First-principles data

- PtPdSi$_2$(010) (P2$_1$/m), 7.1 Å thick film: PET-OMat-S (machine-learned potential) γ$_{surf}$ 1.31 J/m^2
- Al5PAs4 (I-4), (100) surface, 8.9 Å film: SevenNet-0 (machine-learned potential) γ$_{surf}$ 1.09 J/m^2
- ordered GaP$_{0.2}$As$_{0.8}$(11-20) (R3m), 7.9 Å thick film: optB88-vdW (remark: doubtful: it includes the strain energy of another functional's geometry) γ$_{surf}$ 0.72 J/m^2
- tetragonal WSi2 (I4/mmm), (110) surface, 11.3 Å film: LDA γ$_{surf}$ 2.61 J/m^2
- copper (Cu), (110) facet, 3.8 Å thick film: PBE γ$_{surf}$ 1.93 J/m^2; vs expt.: Cu (Fm-3m): mean surface energy = 1.67 J/m² (solid-vapour, used for boundary data at 1065 C)
- CaPd$_2$Si$_2$(100) (I4/mmm), 8.3 Å thick film: PBEsol γ$_{surf}$ 1.34 J/m^2
- NiFe(11-20) (P-6m2), 3.7 Å thick film: PBEsol γ$_{surf}$ 2.60 J/m^2
- Cs2PdI6 (I4/mmm, No. 139), (100) surface plane, 18.5 Å thick film: PBE γ$_{surf}$ 0.09 J/m^2
- Ti3CN2 (I4/mmm), (001) surface, 12.7 Å film: PBE (remark: doubtful: it includes the strain energy of another functional's geometry) γ$_{surf}$ 1.07 J/m^2
- lithium thiogallate (LiGaS$_2$) (P3m1), (11-20) facet, 15.2 Å thick film: PET-MAD-S 1.6 (machine-learned potential) γ$_{surf}$ 0.26 J/m^2
- InAlO$_3$(100) (C2/m), 6.3 Å thick film: WC (remark: doubtful: it includes the strain energy of another functional's geometry) γ$_{surf}$ 0.56 J/m^2
- Ta$_4$WC$_5$(010) (Immm), 4.4 Å thick film: PBE (remark: doubtful: it includes the strain energy of another functional's geometry) γ$_{surf}$ 1.65 J/m^2
- strontium fluoride (SrF$_2$) (Pnma), (001) facet, 14.8 Å thick film: PET-MAD-S 1.6 (machine-learned potential) γ$_{surf}$ 0.64 J/m^2; vs expt.: SrF2 (fluorite, Fm-3m): surface energy = 0.26 J/m² (controlled cleavage)
- Ti$_2$CN(001) (Pmmn), 12.0 Å thick film: r²SCAN (remark: doubtful: it includes the strain energy of another functional's geometry) γ$_{surf}$ 3.96 J/m^2
- Bi$_2$Sb$_2$STe$_5$(010) (Cm), 4.3 Å thick film: PBEsol γ$_{surf}$ 0.26 J/m^2
- ordered Zr$_{0.5}$Ti$_{0.5}$O$_2$(010) (P2$_1$2$_1$2), 5.1 Å thick film: PET-OMat-S (machine-learned potential) γ$_{surf}$ 0.89 J/m^2
- zinc blende cadmium selenide(110) (F-43m), 13.2 Å thick film: PBE+D3(BJ) (remark: doubtful: it includes the strain energy of another functional's geometry) γ$_{surf}$ 0.44 J/m^2
- Pb$_3$CdTe$_4$(11-20) (R-3m), 11.2 Å thick film: PBEsol γ$_{surf}$ 0.38 J/m^2
- NbPt$_2$Al$_3$(110) (Pmc2$_1$), 7.4 Å thick film: MACE-MPA-0 (machine-learned potential) γ$_{surf}$ 1.51 J/m^2
- MnP-type palladium monosilicide(100), 8.3 Å thick film: SevenNet-0 (machine-learned potential) γ$_{surf}$ 1.06 J/m^2
- Ca2SeTe (R-3m), (11-20) surface, 6.5 Å film: PET-OMAD-S (machine-learned potential) γ$_{surf}$ 0.76 J/m^2
- Sc$_2$InN$_3$(100) (P2$_1$/m), 16.6 Å thick film: PBE (remark: doubtful: it includes the strain energy of another functional's geometry) γ$_{surf}$ 2.36 J/m^2
- α-PbO2-type germanium dioxide(100) (Pbcn), 8.8 Å thick film: MACE-MPA-0 (machine-learned potential) γ$_{surf}$ 1.45 J/m^2
- ilmenite cadmium metastannate(11-20), 8.2 Å thick film: PBE (remark: doubtful: it includes the strain energy of another functional's geometry) γ$_{surf}$ 1.02 J/m^2
- In$_3$AsSb$_2$(11-20) (P3m1), 6.8 Å thick film: MACE-MPA-0 (machine-learned potential) γ$_{surf}$ 0.41 J/m^2
- ReP$_3$(001) (Pnma), 10.3 Å thick film: PBE γ$_{surf}$ 1.83 J/m^2
- CoNiSi$_2$As$_2$(11-20) (R3m), 4.1 Å thick film: LDA (remark: doubtful: it includes the strain energy of another functional's geometry) γ$_{surf}$ 1.13 J/m^2
- B20 CoGe (P213), (001) surface, 9.3 Å film: PBEsol (remark: doubtful: it includes the strain energy of another functional's geometry) γ$_{surf}$ 1.63 J/m^2
- BaCd$_2$P$_2$(10-11) (P-3m1), 10.3 Å thick film: PBE γ$_{surf}$ 0.35 J/m^2
- HfTiN(010) (Cmmm), 11.3 Å thick film: PBEsol (remark: doubtful: it includes the strain energy of another functional's geometry) γ$_{surf}$ 2.99 J/m^2
- LaAsO3 (P21/m), (001) surface, 18.2 Å film: BLYP (remark: doubtful: it includes the strain energy of another functional's geometry) γ$_{surf}$ 0.34 J/m^2
- ordered K$_{0.5}$Na$_{0.5}$F(11-20) (R-3m), 5.2 Å thick film: PBEsol γ$_{surf}$ 0.46 J/m^2